Computed values

Nb6WPd (I4/mmm), (100) surface, 11.4 Å film
functional: DFT-HSE06
D(E) averaged from about 0.2 eV below to about 0.2 eV above E_F: 0.792 states/eV per atom

HfTiSi (Pnma), (010) surface, 3.6 Å film
functional: DFT-PBEsol
D(E) averaged from about 0.2 eV below to about 0.2 eV above E_F: 1.757 states/eV per atom

IrRuLaP₂(100) surface (No. 129), slab thickness = 4.2 Å
functional: vdW-DF-C09
remark: doubtful
D(E) averaged from about 0.2 eV below to about 0.2 eV above E_F: 0.733 states/eV per atom

IrWHf₂O₈(010) surface (No. 35), slab thickness = 10.2 Å
functional: DFT (LDA)
D(E) averaged from about 0.2 eV below to about 0.2 eV above E_F: 0.217 states/eV per atom